[Sn(NO3)(OH)(H2O)](aq), roughly pyramidal, with the ion at the apex, singlet, ligand bound by 2 O; ligand, in any protonation state: nitrate by ωB97M-V/SMD//B3LYP-D4 with no outer waters => partial charge on Sn from IAO population analysis 1.17 e, total IAO charge on coordinated NO3 -0.74 e, net IAO charge on the coordinated water molecule 0.17 e, partial charge on the hydroxide ligand from intrinsic atomic orbital analysis -0.59 e, maximum hydrogen IAO charge 0.440 e